{"compound": "vacancy-ordered double perovskite Cs2WCl6", "space_group": "Fm-3m", "system": "(111) surface, 12.2 Å film", "method": "DFT (PBE)", "average nearest-neighbor distance [Å]": 2.678, "film thickness (nucleus to nucleus) [Å]": 8.899, "shortest nearest-neighbor distance [Å]": 2.385}